Computed values

InGaZnO4 in the amorphous phase, Zn atom (bonded to 6 O; 3.83 Å from the defect) at an O vacancy with one H 2.4 Å away (charge -1; as H on metal; the missing O was bonded to 3 In and 1 Ga; the metals nearest to the vacant site are Ga at 1.4 Å, In at 1.9 Å, In at 2.1 Å, In at 2.5 Å and Ga at 3.4 Å) | HSE06 on r2SCAN geometries (remark: such values missed their lab check; a learned potential made the glass; it may ionize in a larger cell; metals trap two of the electrons, and in HSE06 such forms are almost never as stable as charge +1) | QCC C_Q for Zn-67 16.4 MHz
a-In–Ga–Zn–O with cation ratio In:Ga:Zn = 5:1:6, Zn atom (bonded to 4 O at 2.00 to 2.07 Å), pristine, quenched model 5 | r2SCAN with semicore states (remark: such values missed their lab check; a learned potential made the glass) | QCC C_Q for Zn-67 33.6 MHz
amorphous InZnO_x (In/Zn = 1/3), Zn atom (bonded to 4 O; 3.51 Å from the defect) at an O vacancy with one H 2.5 Å away (charge -1; as H on metal; the missing O was bonded to 1 In and 3 Zn; the metals nearest to the vacant site are Zn at 1.5 Å, Zn at 1.7 Å, In at 2.1 Å, Zn at 2.1 Å and Zn at 3.1 Å) | HSE06 on r2SCAN geometries (remark: such values missed their lab check; a learned potential made the glass; it may ionize in a larger cell; metals trap two of the electrons, and in HSE06 such forms are almost never as stable as charge +1) | QCC C_Q for Zn-67 20.0 MHz
a-In–Ga–Zn–O with cation ratio In:Ga:Zn = 2:1:3, Zn atom (bonded to 4 O; to 5 O without the defect; 2.04 Å from the defect) at an O vacancy (charge 0; the missing O was bonded to 1 In and 3 Zn; nearest metals In at 1.4 Å, Zn at 1.9 Å, Zn at 2.0 Å, Zn at 2.2 Å and Zn at 3.2 Å) | HSE06 on r2SCAN geometries (remark: such values missed their lab check; a learned potential made the glass) | QCC C_Q for Zn-67 22.3 MHz
amorphous In-Zn oxide (In:Zn = 2:1), Zn atom (bonded to 4 O; to 5 O without the defect; 3.31 Å from the defect) at interstitial H (charge -1; as a hydroxyl; nearest metals Zn at 2.5 Å, Zn at 2.7 Å, In at 2.7 Å, In at 3.0 Å and In at 3.0 Å) | LAK on r2SCAN geometries (remark: such values missed their lab check; a learned potential made the glass; the structure isn't a minimum in HSE06; it may ionize in a larger cell; metals trap two of the electrons, and in HSE06 such forms are almost never as stable as charge +1; includes a lasting rearrangement of the glass) | QCC C_Q for Zn-67 -24.8 MHz
amorphous GaZnO_x (Ga/Zn = 1/1), Zn atom (bonded to 3 O and 1 H; to 4 O without the defect; 1.72 Å from the defect) at interstitial H (charge -1; as H on metal; nearest metals Zn at 1.7 Å, Zn at 1.7 Å, Zn at 3.2 Å, Ga at 3.3 Å and Ga at 3.3 Å) | LAK on r2SCAN geometries (remark: such values missed their lab check; a learned potential made the glass; usually not the lowest form at this charge) | QCC C_Q for Zn-67 -10.4 MHz
amorphous GaZnO_x (Ga/Zn = 1/2), Zn atom (bonded to 4 O; 2.83 Å from the defect) at interstitial H (charge -1; as H on metal; nearest metals Zn at 1.7 Å, Ga at 1.8 Å, Ga at 2.7 Å, Zn at 2.8 Å and Zn at 3.0 Å) | HSE06 on r2SCAN geometries (remark: such values missed their lab check; a learned potential made the glass; usually not the lowest form at this charge; includes a lasting rearrangement of the glass) | QCC C_Q for Zn-67 -20.1 MHz
a-In–Ga–Zn–O with cation ratio In:Ga:Zn = 3:2:1, Zn atom (bonded to 4 O; to 5 O without the defect; 2.24 Å from the defect) at an O vacancy (charge 0; the missing O was bonded to 2 In, 1 Ga and 1 Zn; nearest metals In at 1.7 Å, Ga at 1.8 Å, Zn at 2.2 Å, In at 2.4 Å and In at 3.4 Å) | DFT (r2SCAN) (remark: such values missed their lab check; a learned potential made the glass) | QCC C_Q for Zn-67 21.1 MHz | quadrupolar asymmetry parameter ηQ 0.24
amorphous GaZnO_x (Ga/Zn = 1/5), Zn atom (bonded to 4 O at 1.95 to 2.05 Å), pristine, quenched model 6 | LAK on r2SCAN geometries (remark: such values missed their lab check; a learned potential made the glass) | QCC C_Q for Zn-67 -18.7 MHz
amorphous GaZnO_x (Ga/Zn = 5/1), Zn atom (bonded to 4 O at 1.86 to 2.35 Å), pristine, quenched model 7 | r2SCAN with semicore states (remark: such values missed their lab check; a learned potential made the glass) | QCC C_Q for Zn-67 46.2 MHz
amorphous InZnO_x (In/Zn = 1/5), Zn atom (bonded to 4 O; 3.21 Å from the defect) at an O vacancy holding two H (charge 0; as two H on metals; the missing O was bonded to 2 In and 2 Zn; nearest metals Zn at 2.1 Å, Zn at 2.1 Å, In at 2.2 Å, In at 2.8 Å and Zn at 3.2 Å) | DFT (r2SCAN) (remark: such values missed their lab check; a learned potential made the glass) | QCC C_Q for Zn-67 16.9 MHz | quadrupolar asymmetry parameter ηQ 0.72
a-In–Ga–Zn–O with cation ratio In:Ga:Zn = 1:1:4, Zn atom (bonded to 4 O; 3.94 Å from the defect) at an O vacancy (charge +2; the missing O was bonded to 1 Ga and 2 Zn; nearest metals Zn at 2.1 Å, Zn at 2.3 Å, Ga at 2.9 Å, Zn at 3.1 Å and Zn at 3.2 Å) | LAK on r2SCAN geometries (remark: such values missed their lab check; a learned potential made the glass) | QCC C_Q for Zn-67 -11.2 MHz
a-In–Ga–Zn–O with cation ratio In:Ga:Zn = 2:1:2, Zn atom (bonded to 4 O at 1.90 to 2.05 Å), pristine, quenched model 7 | LAK on r2SCAN geometries (remark: such values missed their lab check; a learned potential made the glass; the sign means little, as η is near 1) | QCC C_Q for Zn-67 -19.5 MHz
amorphous InZnO_x (In/Zn = 5/1), Zn atom (with a share of the trapped electrons; neighbours O at 1.94, 1.96 and 2.06 Å; nearest metal In at 2.65 Å; 4.12 Å from the defect) at interstitial H (charge -1; as a hydroxyl; nearest metals In at 2.5 Å, In at 2.6 Å, In at 2.6 Å, In at 2.8 Å and In at 2.9 Å) | DFT (r2SCAN) (remark: such values missed their lab check; a learned potential made the glass; it may ionize in a larger cell; metals trap two of the electrons, and in HSE06 such forms are almost never as stable as charge +1) | QCC C_Q for Zn-67 -17.8 MHz | quadrupolar asymmetry parameter ηQ 0.21
amorphous InZnO_x (In/Zn = 1/1), Zn atom (bonded to 4 O; 2.53 Å from the defect) at interstitial H (charge -1; as a hydroxyl; nearest metals Zn at 2.3 Å, Zn at 2.5 Å, In at 2.8 Å, Zn at 3.3 Å and In at 3.3 Å) | HSE06 on r2SCAN geometries (remark: such values missed their lab check; a learned potential made the glass; it may ionize in a larger cell; metals trap two of the electrons, and in HSE06 such forms are almost never as stable as charge +1) | QCC C_Q for Zn-67 20.3 MHz
amorphous InZnO_x (In/Zn = 1/2), Zn atom (bonded to 4 O; 3.93 Å from the defect) at an O vacancy (charge 0; the missing O was bonded to 2 In and 2 Zn; nearest metals In at 1.7 Å, Zn at 2.1 Å, Zn at 2.4 Å, In at 2.6 Å and Zn at 3.2 Å) | LAK on r2SCAN geometries (remark: such values missed their lab check; a learned potential made the glass; it may ionize in a larger cell) | QCC C_Q for Zn-67 22.8 MHz